Computed values

Task: estimate the OFR2 result for Ga2In6Sb5PAs2 [Cm] (remark: doubtful: it includes the strain energy of another functional's geometry).
Answer: E_mix (ref. GaIn3P3As and GaIn3Sb3As, both Pm) 14.96 meV per atom